Simulation summary

Within DFT-HSE06, La on Hf's site next to W on Hf's site in HfZrO4 (space group Pc) (polar orthorhombic phase, Hf and Zr in alternate (001) planes, charge -1, spin 1, about C1 symmetry) is found to have a total spin-up minus spin-down population of the Hf atoms of 0.02 electrons, a total spin-up minus spin-down population of the La atoms of 0.00 electrons, a total spin-up minus spin-down population of the O atoms of 0.41 electrons, a total spin-up minus spin-down population of the W atoms of 1.51 electrons and a total spin-up minus spin-down population of the Zr atoms of 0.06 electrons. Within DD-PBE0 on HSE06 geometries, the Sc$_{\mathrm{Hf}}$–W$_{\mathrm{Hf}}$ complex in monoclinic hafnium oxide (defect charge +2, electron spin 1/2, point symmetry ~C1) is found to have a total spin-up minus spin-down population of the Hf atoms of -0.03 electrons, a total spin-up minus spin-down population of the O atoms of 1.04 electrons, a total spin-up minus spin-down population of the Sc atoms of -0.01 electrons and a total spin-up minus spin-down population of the W atoms of 0.00 electrons.